DFT results

Compound; Case; Functional; Remark; Result
amorphous Ta₂O₅ with 4.7×10¹⁴ OH/cm²; "reaction Hacac → acac* + H* (by O-H scission; Hacac = acetylacetone (enol)), A = 1.27 nm² per cell"; rev-vdW-DF2//r²SCAN+rVV10; "r2SCAN+rVV10 missed its lab check on barriers; one patch of a glass that a learned potential made; the slab has a lower form"; "activation barrier relative to the adsorbed state 0.19 eV; apparent barrier (transition state vs. separated reactants) -0.98 eV"
clean Si(001)-(2×1) surface with Ge as the topmost atomic layer; reaction SiH4(g) → SiH3* + H* (dissociative adsorption) at the two atoms of one dimer (bare Ge and bare Ge), A = 2.36 nm² per surface cell; RPBE//r²SCAN+rVV10; r2SCAN+rVV10 missed its lab check on barriers; "Ea from the adsorbed state 0.68 eV; apparent activation energy (TS relative to the separated reactants) 0.75 eV; backward reaction barrier 1.65 eV; overall reaction barrier, maximum energy rise from any state to a subsequent state 0.75 eV"
OH-covered amorphous SiO₂ (4.1 nm⁻²); etch step (*O)3Si(OH) + HI(g) → (*O)3SiI + H2O(g) (HI replacing OH), Si site with initial Si–O bond lengths of 1.59, 1.61, 1.64 and 1.65 Å, cell area 1.45 nm²; rev-vdW-DF2//r²SCAN+rVV10; "r2SCAN+rVV10 missed its lab check on barriers; a lower path may exist; one patch of a glass that a learned potential made; one site of one small amorphous model; the surface is metastable, as it has a lower form"; "Ea from the adsorbed state 1.55 eV; energy of the transition state relative to the isolated reactants 1.18 eV; backward barrier from the adsorbed product state 1.03 eV"
clean TiN (100) facet; "reaction [C4H9O3P]H* + MoOCl4 → [C4H9O3P]MoOCl3* + HCl at a full inhibitor layer of butylphosphonic acid (bound by BuPO3H2 → PC4H10O3* + ½ H2; 5.6 per nm²), A = 1.78 nm² per cell"; optB88-vdW//r²SCAN+rVV10; "not checked against measurements; from a constrained structure, not a true saddle; its electronic state is in doubt; the adsorbed precursor is ionized, so this holds only at about one per cell"; activation barrier relative to the adsorbed state 6.48 eV